compound, symmetry, case, method, remark, result
"InGaZnO4 (amorphous, low density, 5.24 g/cm³)", -, "O atom (bonded to 1 In, 1 Ga and 1 Zn; 2.68 Å from the defect) at an O vacancy holding two H (charge 0; as two H on metals; the missing O was bonded to 2 Ga and 2 Zn; nearest metals Ga at 1.8 Å, Zn at 2.1 Å, Ga at 2.7 Å, Zn at 2.7 Å and Zn at 3.6 Å)", HSE06 on r²SCAN geometries, such values missed their lab check; a learned potential made the glass; includes a lasting rearrangement of the glass, quadrupole coupling C_Q of ¹⁷O 5.58 MHz
GaP, F-43m, "Sn substituting for P at the (110) antiphase boundary, after in-plane rigid-body translation from the ideal configuration, in the -1 charge state", r²SCAN (VASP), -, Bader charge of Sn (on the site nearest the fault plane) 0.1 e; shortest Sn-P distance (on the site nearest the fault plane) 2.493 Å; displacement of Sn off its site (on the site nearest the fault plane) 0.05 Å; Bader charge of Sn (far from the fault) -0.1 e; shortest Sn-Ga distance (far from the fault) 2.499 Å; displacement of Sn off its site (far from the fault) 0.01 Å
"F-modified α-Al2O3(0001) with 15.3 nm⁻² bridge-bonded F, after 2:1 F-for-O substitution of 2.9 O nm⁻²", -, "reaction O(surface) + 2 HF(g) → 2 F(surface) + H2O(g), surface area of 1.37 nm² per cell", RPBE//r²SCAN+rVV10, "not checked against measurements; a rebuilt layer, which a real surface needn't reach", mean reaction energy (from zero up to this coverage) -0.47 eV; mean reaction energy (from 2.2 per nm² up to this coverage) 0.02 eV
Σ55 (756)[11-2] symmetric tilt grain boundary in bcc W, -, -, DFT-r2SCAN, not checked against measurements, work of separation 5.07 J/m²
"Co(0001), with a full layer of H in fcc hollows", -, "band of the in-plane vibration of H bonded to three Co (mixed with the up-and-down vibration of H bonded to three Co; the highest in wavenumber of 4 such; 6 modes per cell), in-plane cell area of 0.8 nm²", DFT-PBEsol, such values missed their lab check in r2SCAN+rVV10, harmonic wavenumber (intensity-weighted mean) 1199 cm-1
dimethylaminosilane on a clean molybdenum (110) surface, -, "molecular adsorption, coverage 0.89 nm⁻²", RPA@PBEsol//r²SCAN+rVV10, "not checked against measurements; at best metastable, as a reacted form is lower in r2SCAN+rVV10", adsorption energy (negative if bound) -2.82 eV
"AlN(10-10), with one OH on each top Al and one H on each top N, after adsorbing 4.3 HF per nm²", -, surface area of 0.93 nm² per cell, r²SCAN+rVV10, "a rebuilt layer, which a real surface needn't reach; the starting surface has a lower form", shift of the vacuum level from the unmodified surface (against the potential deep in the slab) -1.26 eV
the gas-phase dissociative ionization e⁻ + CHBrI → CBrI + H⁺ + 2 e⁻, -, -, B2GP-PLYP-D3(BJ)//ωB97X-D3(BJ), not checked against measurements, thermochemical threshold energy at 0 K 17.38 eV
the gas-phase dissociative electron attachment e⁻ + SF2Br → SFBr + F⁻, -, -, r²SCAN-D4//ωB97X-D3(BJ), not checked against measurements, thermochemical threshold energy at 0 K -0.80 eV
bare Cu(111), -, "bis(cyclopentadienyl)dimethylhafnium adsorbed, 0.88 nm² cell", r²SCAN+rVV10, -, shortest distance from the molecule's H to the surface's Cu 1.99 Å; net Bader charge of the adsorbed molecule 0.03 e
wurtzite-type AlN with lanthanum substituted on 4.17% of the cation sites, -, "unstressed, disorder represented by a single Al46La2N48 quasirandom cell", HSE06 on r²SCAN+rVV10 geometries, this method missed its lab check, calculated band gap (counting any defect levels) 4.79 eV
aqueous cleavage of the Si-O bond of Si(OH)3-OC2H5 (a cluster model of deposited SiO2) by acid hydrolysis with H3O⁺, -, "with 3 extra explicit water molecules and 1 M etchant, via an associative route", ωB97M-V/SMD//B3LYP-D4, "this method missed its lab check; the change with temperature is unreliable; probably too high, as the hydronium must stay beside the bond", "Gibbs energy barrier at 80 °C (largest rise from the reactants or any minimum reached first) 79.7 kJ/mol; log10 of the Eyring rate per bond in s⁻¹ (80 °C, 1 mol/L of etchant) 1.1; Gibbs energy barrier at 160 °C (largest rise from the reactants or any minimum reached first) 97.2 kJ/mol; log10 of the Eyring rate per bond in s⁻¹ (160 °C, 1 mol/L of etchant) 1.2"
Zn-V co-doped wurtzite AlN with 8.33% Zn and 4.17% V on the cation sites, -, "unstressed, disorder represented by a single Al42Zn4V2N48 quasirandom cell", r²SCAN+rVV10, -, volume per cation site 21.05 Å³; c/a ratio 1.603; mean internal parameter u 0.3814
bare Ru(0001), -, "reaction Ru(dmbd)(CO)3 → C9H9O3Ru* + H* (by C-H scission; Ru(dmbd)(CO)3 = tricarbonyl(2,3-dimethylbutadiene)ruthenium) at a full inhibitor layer of acetylacetone (enol) (bound by Hacac → C5H7O2* + ½ H2; 2.5 per nm²), less one molecule per cell,, 1.57 nm² cell", r²SCAN+rVV10, "the inhibitors move aside, over an unknown barrier", reacting C-H distance at the transition state 1.59 Å; reacting H-Ru distance at the transition state 3.31 Å; reacting C-Ru distance at the transition state 2.23 Å
"surface-bound Si2 on IrSi (011) in the b < a < c axis setting, Si-terminated", -, -, r²SCAN+rVV10//rev-vdW-DF2, the same calculation in rev-vdW-DF2 missed its lab check, formation energy (against SiH4(g) and H2(g)) -1.11 eV
dissociative attachment process e + CF3CHF → F + CF3CH⁻ in the gas phase, -, "parent molecule: 1,2,2,2-tetrafluoroethyl radical", B2GP-PLYP-D3(BJ)//ωB97X-D3(BJ), not checked against measurements, thermochemical threshold energy at 0 K 3.18 eV
the reaction Co(EtCp)* + H* → Co* + EtCpH* on Si-terminated CoSi2(111), -, EtCpH: 1-ethylcyclopentadiene, rev-vdW-DF2, "this method missed its lab check; the saddle is only one stage's, and another may be higher; DFT didn't follow the whole path; the saddle is mainly another motion than the bond's breaking", activation barrier from the separately adsorbed reactants 1.91 eV
"Al0.67Sc0.33N:B (16.7 cat%), layered hexagonal structure with the layers fixed flat", -, "unstressed, disorder represented by a single Al24Sc16B8N48 quasirandom cell", r²SCAN+rVV10, not checked against measurements, lattice constant a 3.292 Å; lattice constant c 4.618 Å
reaction step from Al(CH3)3* and RhCl3* to Al(CH3)3Cl* and RhCl2* on the Rh(111) facet, -, -, optB88-vdW//rev-vdW-DF2, "the same calculation in rev-vdW-DF2 missed its lab check; close to its periodic image, so may depend on the cell's size; only an estimate, as no saddle converged; further bonds break past the saddle; the top lies below the separated reactants or products", activation barrier from the separately adsorbed reactants 0.57 eV
(111) CdF2 surface, -, "reaction Cd(hfac)* + F* + Hhfac(g) → Cd(hfac)2* + HF(g) at a top Cd atom (originally bonded to 7 F), surface area of 1.50 nm² per cell", ωB97M-V//r²SCAN+rVV10, not checked against measurements, reaction energy of the ligand's uptake -0.38 eV
amorphous SiO2 with 4.1 OH per nm², -, "N atom (in C12H34N4Zr; bonded to 2 C and Zr; one of 2 alike) of reacted Zr(NEtMe)4 (turned into C12H34N4Zr (with H2 from the slab, on O)), coverage 0.69 per nm²", r²SCAN on r²SCAN+rVV10 geometries, "one small patch, and a learned potential made the glass; the surface is metastable, as it has a lower form; other products may be lower", "Bader charge of N (ground state) -1.29 e; Bader charge of N (with the core hole, counting its charge) -1.21 e; adsorbate's gain of Bader electrons with the core hole (which overstates the charge transfer) 0.11; range of the initial-state N 1s shifts over the like atoms (highest less lowest) 0.05 eV"
a free-standing (112) film of 7 cation layers cut from tetragonal (P42/nmc) HfO2, -, "indexed on a 3.6 × 3.6 × 5.2 Å cell, bare", r²SCAN+rVV10, "not checked against measurements; the film left that phase as it relaxed, and what it became depends on the search", spacing between cation layers 1 and 2 (counted from the face with the higher vacuum level) 1.472 Å; spacing between cation layers 2 and 3 (counted from the face with the higher vacuum level) 2.071 Å; spacing between cation layers 3 and 4 (counted from the face with the higher vacuum level) 1.809 Å; spacing between cation layers 4 and 5 (counted from the face with the higher vacuum level) 1.707 Å; spacing between cation layers 5 and 6 (counted from the face with the higher vacuum level) 2.101 Å; spacing between cation layers 6 and 7 (counted from the face with the higher vacuum level) 1.451 Å
P21/c ZrO2 with 6.25% of the cations replaced by Si, -, "0% biaxial strain relative to the polar phase's (111) plane, lowest-energy orientation for this phase, one Zr30Si2O64 SQS cell", r²SCAN+rVV10, not checked against measurements; the monoclinic phase is strongly distorted, "mean static permittivity (at fixed strain) 26.5; static permittivity normal to the film (at fixed strain, with its long axis at about 55° to the film's normal, its twofold axis at about 55° to the film's normal and the normal within its acute angle) 22.2; mean optical permittivity 4.76; lowest principal static permittivity (at fixed strain) 17.6; middle principal static permittivity (at fixed strain) 24.7; highest principal static permittivity (at fixed strain) 37.3"
the Σ99 (771)[1-10] symmetric tilt grain boundary in fcc Au, -, -, LAK + Landauer transport, the same calculation in r2SCAN missed its lab check; a lower structure may exist; may depend on the cell's size, specific resistance 0.106 fΩ m²; mean electron reflection probability 8.70 %; Landauer conductance per area 0.8238 ×10¹⁵ S/m²